Calculations on MgTl2O2 [R-3m] with rev-vdW-DF2 yield a formation energy per atom of -1.49 eV/atom.